CuAsSe<sub>2</sub>, (100)-oriented slab, about 8 Å thick (on the ordered crystal's own axes), with Sb for the outermost As
functional: LDA
ionization potential: 4.86 eV

tetragonal Pb<sub>3</sub>SnSe<sub>3</sub>Te(110) surface [P4mm], 12.6 Å film
functional: r²SCAN
surface energy: 0.19 J/m²